Nb3SnGe5 (C2) (on the lattice of V3SnGe5) was studied in HSE06, where its N(E) within ~0.2 eV of E_F equals 0.313 states/eV per atom.
HfSnSe4 (C2/m) was studied in r2SCAN+D3(BJ) (remark: doubtful), where its N(E) within ~0.2 eV of E_F equals 0.176 states/eV per atom.